Zn₂Mg₂S₃Se (space group #6) (uniaxial ε_[010] = +1.6%, ε⊥ = 0) was studied in hybrid DFT (HSE06), where its calculated energy band gap equals 3.4 eV.
Within DFT-PBEsol, Ag₃ZnPt₄La₂ (space group #21) (-1% (100) biaxial strain) is found to have a V/N of 20 Å3/atom.
Within DFT-PBEsol, Ga₃CuSc₂ (space group #156) is found to have a formation enthalpy of -0.6 eV atom⁻¹.
ZrAl2Ga (space group I4/mmm) was studied in DFT-PBEsol, where its V/N equals 17 Å3/atom.
Within PET-OMAD-S (machine-learned potential), antifluorite potassium sulphide (uniaxial strain ∥ [111]: +1%) is found to have a κl,avg (300 K) of 3.348 W/m-K, a lattice contribution to the thermal conductivity normal to the c axis at 300 K of 3.384 W/m-K, a c-axis κ_lat at 300 K of 3.275 W/m-K and an average κL at 300 K (isotopically pure) of 3.370 W/m-K.
Pd2In3 (space group P-3m1) (-2.4% biaxial strain in the (0001) plane, other dimensions held) was studied in hybrid DFT (HSE06) (remark: doubtful: the k-mesh, or the interpolation on it, may be too coarse; without LO-TO splitting), where its highest-frequency Γ mode without LO–TO splitting equals 194 cm-1.
Within hybrid DFT (HSE06), TaSb₂N₃ (space group #123) (remark: without LO-TO splitting) is found to have a highest-frequency Γ mode without LO–TO splitting of 442 cm-1.
InZnRh₂ (space group #123) was studied in HISS, where its electronic DOS in a window of about ±0.2 eV centered on the Fermi energy equals 0.238 states/eV per atom and its mean carrier speed at the Fermi energy equals 8.475 10⁵ m/s.
Within DFT-PBEsol, Co₄Pt₃Ni (space group #21) is found to have an isotropic aggregate VP of 5.121 km s⁻¹, a transverse elastic wave velocity in the polycrystal of 2.662 km s⁻¹ and a θD from the mean sound velocity of 383.6 K.
CSi13 (space group R3m) was studied in DFT-PBEsol, where its V/N equals 19 Å3/atom.
Within rVV10, GaSiTe₃ (space group #12) is found to have a formation enthalpy of -0.1 eV atom⁻¹.
ZnCaSrN₂ (space group #107) was studied in PBEsol+D3(BJ) (remark: doubtful: it includes the strain energy of another functional's geometry), where its formation enthalpy equals -0.7 eV atom⁻¹.
Sc2YAl2N5 (space group R3m) was studied in HISS (remark: without LO-TO splitting), where its highest-frequency Γ mode without LO–TO splitting equals 770 cm-1.
Within rVV10, lithium hafnium chloride (space group #148) (remark: doubtful) is found to have a conduction-band effective mass of 3.07 m0.
Al₂SnFe₃ (space group #123) was studied in PET-OMat-S (machine-learned potential), where its G_Hill equals 79.56 GPa, its E_VRH equals 204.1 GPa, its elastic tensor component C11 equals 233.9 GPa, its elastic tensor component C12 equals 107.8 GPa, its elastic tensor component C13 equals 122.7 GPa and its elastic tensor component C33 equals 233.6 GPa.
Within hybrid DFT (HSE06), CuAgAsO₄ (space group #82) (remark: doubtful: it relaxed to a cell whose proportions differ from the given one's by over 8%; without LO-TO splitting) is found to have a highest-frequency Γ mode without LO–TO splitting of 835 cm-1.
Within r2SCAN-L, NiIrZrLi (space group #216) is found to have a formation enthalpy of -0.5 eV atom⁻¹.
VMo₂C (space group #194) was studied in PET-OMat-S (machine-learned potential) (remark: without LO-TO splitting), where its highest-frequency Γ mode without LO–TO splitting equals 637 cm-1.
Ni₂MgO₃ (space group #12) was studied in rigid-ion Morse (force field), where its K0 equals 184 GPa.
Within DFT-PBEsol, L12-ordered CuAu₃ (uniaxial strain ∥ [111]: -3%) is found to have a uniaxial tensile stress (negative in compression) of -3.696 GPa.
ZnMgSe₂ (space group #160) was studied in DFT (r2SCAN), where its length of lattice vector a equals 4.099 angstrom, its length of lattice vector c equals 20.15 angstrom, its crystallographic density Dx equals 4.207 g/cm3, its mean nearest-neighbour distance equals 2.483 angstrom, its minimum first-shell distance around Mg equals 2.532 angstrom and its largest Mg–ligand distance in the first coordination shell equals 2.576 angstrom.
PtAgWV (space group #47) was studied in PET-OMat-S (machine-learned potential), where its V/N equals 15 Å3/atom.
In₄Sc₃Y (space group #139) was studied in DFT (r2SCAN), where its electronic DOS in a window of about ±0.2 eV centered on the Fermi energy equals 0.792 states/eV per atom.
Al₄Fe₃MnY₂C₂ (space group #69) was studied in DFT-PBEsol, where its K0 equals 161 GPa.